Computed values

DFT-PBEsol run on Ti5MoN6 (P-62m, #189) finished: compression modulus = 293 GPa